Computed values

compound	space group	method	remark	enthalpy of formation [eV atom⁻¹]	expt.
tetragonal intermetallic La<sub>2</sub>Au<sub>3</sub>AlSn<sub>4</sub>	P-4m2, No. 115	hybrid DFT (HSE06)	doubtful: it includes the strain energy of another functional's geometry	-0.61	-
cubic intermetallic La<sub>3</sub>Cu<sub>4</sub>In<sub>4</sub>	I-43m, No. 217	DFT (LDA)	doubtful: it includes the strain energy of another functional's geometry	-0.29	-
tetragonal MgTiO<sub>3</sub> (magnesium titanium oxide)	I4/m, No. 87	vdW-DF-C09	doubtful: it includes the strain energy of another functional's geometry	-3.10	MgTiO3 (geikielite, rhombohedral, R-3): formation enthalpy = -1573 kJ/mol (298 K)
trigonal TaNbInGe (tantalum niobium indium germanide)	P-3m1, No. 164	hybrid DFT (HSE06)	doubtful: it relaxed to a cell whose proportions differ from the given one's by over 8%	0.10	-
trigonal intermetallic CoNi	P-3m1, No. 164	DFT (LDA)	doubtful: it includes the strain energy of another functional's geometry	0.01	-
orthorhombic intermetallic Au<sub>3</sub>Cu	Pmmn, No. 59	hybrid DFT (HSE06)	-	-0.03	Au3Cu (phase not stated): formation enthalpy = -16.1 kJ/mol (298 K)
tetragonal MgAc<sub>2</sub>O<sub>4</sub> (magnesium actinium oxide)	I4/mmm, No. 139	DFT (r2SCAN)	-	-3.48	-
orthorhombic Y<sub>2</sub>NiGe<sub>6</sub> (yttrium nickel germanide)	Amm2, No. 38	DFT-PBEsol	-	-0.61	-